TiC on 1.8 nm HfO2 and 0.7 nm SiO2, oxygen plane with 1 N, contact plane with 4 Hf | PBE | Vth -0.388 V | channel charge density 17.9 10¹²/cm² | Φm,eff 3.82 eV | work of separation (WoS) 4.91 J/m2